Computed values

[TASK] N_O near the a-Al2O3/a-InGaZnO4 interface, 2.6 Å from interface 2 in a-Al2O3, coordinated by 2 Al (remark: one site in one model; shallow levels aren't counted; includes a wider rearrangement of the stack; a more oxidized form may be more stable; a charge that is stable in HSE06 wasn't tried in r2SCAN; its depth differs with its charge): stable charge with the Fermi level at the VBM of amorphous InGaZnO4 = 5 e, stable charge with the Fermi level at the CBM of amorphous InGaZnO4 = -1 e